We ran r2SCAN molecular dynamics on the recoil ejection of SiF2 from the surface of α-quartz SiO2(0001) with 9.7 F per nm² (17.83 eV recoil of SiF2 as a whole along the outward surface normal, 2 Si-O bonds to the surface, Si 1.29 Å below the highest atom, 1.44 nm² cell, 0 K, single trajectory, departing fragment = kicked atoms plus any ligands still attached, minus any atoms that broke away) (remark: may be off, as the trajectory didn't conserve energy well) and found that its kinetic energy of the leaving fragment in the normal direction, t = 235.35 fs is 0.16 eV, its kinetic energy of the leaving fragment in the normal direction, t = 295.35 fs is 0.15 eV and its kinetic energy of the leaving fragment in the normal direction, t = 361.56 fs is 0.39 eV.